Q: What does r²SCAN give for a (001) slab of FeTaSi2 [Immm]?
A: The surface energy γ is 2.25 J m⁻².

Task: estimate the r2SCAN+rVV10 result for RhSrSb [P21/c].
Answer: bulk modulus B_0 57 GPa

Q: What does r²SCAN give for Hf2Sc3Si4 [P41212]?
A: The bulk modulus B_0 is 119 GPa.

Q: What does GGA-PBEsol give for Fe2LaGe2 [I4/mmm]?
A: The net spin moment is 0.00 μB/atom.